{"formula": "hafnia (HfO2)", "sg": "No. 29", "case": "titanium-vacancy pair (Ti_{Hf}–Vac_{O}), charge -2, spin 1, on the O site with 4 Hf at a mean 2.18 Å, about C1 symmetry, nucleus: Hf with 6 O at 2.03 to 2.23 Å, 3.72 Å from the atom with the most spin", "xc": "DD-PBE0 on HSE06 geometries", "remark": "hardly checked against measurements for such a metal; the electron may be partly the host's own; the isotropic part lacks core polarization", "Hf-177 isotropic HFCC [MHz]": 6.75, "dipolar ¹⁷⁷Hf hyperfine coupling constant T (A∥ = a_iso + 2T) [MHz]": 0.72}
{"formula": "HfSiO4", "sg": "I41/amd", "case": "F on O's site next to a vacancy of O, charge 0, spin 1/2, about Cs symmetry, nucleus: Hf with 6 O at 2.09 to 2.26 Å and 1 F at 2.27 Å, 3.05 Å from the atom with the most spin", "xc": "DD-PBE0 on HSE06 geometries", "remark": "hardly checked against measurements for such a metal; this charge is never the stable one; the orbital term is left out, and may be large; the isotropic part lacks core polarization", "Hf-177 isotropic HFCC [MHz]": 130, "dipolar ¹⁷⁷Hf hyperfine coupling constant T (A∥ = a_iso + 2T) [MHz]": 8.88}
{"formula": "HfZrO4", "sg": "Pc", "case": "Y on Zr's site next to a vacancy of O, polar orthorhombic phase, Hf and Zr in alternate (001) planes, charge +2, spin 1/2, on the O site with 1 Hf and 2 Zr at a mean 2.11 Å, about C1 symmetry, nucleus: Hf with 7 O at 2.07 to 2.24 Å, 2.11 Å from the atom with the most spin", "xc": "PBEsol on HSE06 geometries", "remark": "the isotropic part lacks core polarization", "Hf-177 isotropic HFCC [MHz]": -12.9, "dipolar ¹⁷⁷Hf hyperfine coupling constant T (A∥ = a_iso + 2T) [MHz]": -0.23}